Simulation summary

| Crystal | System | Functional | Remark | (+2/+1) charge transition level above the VBM of monolayer WS2 [eV] | (+2/0) charge transition level above the VBM of monolayer WS2 [eV] |
|---|---|---|---|---|---|
| O vacancy near the interface of amorphous HfO2 on one-layer WS2 | 4.2 Å into the amorphous HfO2 from interface 1, at a site bonded to 3 Hf | r2SCAN+rVV10 | one site in one model; one charge is only metastable; a lower structure may be missing; the same calculation in HSE06 missed its lab check | 1.95 | 1.98 |